| Formula | Space group | System | Functional | Upper cut-off frequency enclosing 50% of the integrated spectral thermal conductivity κ(ω) for 100 nm grains [cm⁻¹] | Upper cut-off frequency enclosing 90% of the integrated spectral thermal conductivity κ(ω) for 100 nm grains [cm⁻¹] |
|---|---|---|---|---|---|
| monoclinic CaAlSiN3 | #4 | evaluated at temperature T = 300 K | DFT-r2SCAN | 133 | 417 |